Calculated properties

According to RPBE, a threefold-coordinated Si atom with one dangling bond and three O neighbours, near the interface between SiO2 and Si0.5Ge0.5(001) strained to the Si lattice (3.6 Å into the amorphous SiO2 from interface 2, total charge 0, reaction: Si-H + HCl → Si-Cl + H2) (remark: one path at one site in one model; not checked against measurements) has a reactant-state energy measured from the neutral passivated site and a gas-phase HCl molecule at infinite separation of 0.48 eV, a transition-state energy ETS referenced to the isolated neutral passivated dangling bond and HCl(g) of 1.94 eV and an asymptotic reaction energy (separated reactants to separated products) of -0.56 eV.
At the RPBE level, an unsaturated bond on a Ge atom bonded to three other Ge atoms, close to the interface of GeO2 on Ge(001) (0.9 Å into the Ge from interface 1, total charge 0, reaction: Ge-H + HCl → Ge-Cl + H2) (remark: one path at one site in one model; not checked against measurements) shows a reactant-state energy measured from the neutral passivated site and a gas-phase HCl molecule at infinite separation of 1.06 eV, a transition-state energy ETS referenced to the isolated neutral passivated dangling bond and HCl(g) of 2.63 eV, an energy of the final state with respect to the neutral passivated site alone and a free HCl molecule of 1.63 eV and an asymptotic reaction energy (separated reactants to separated products) of 0.57 eV.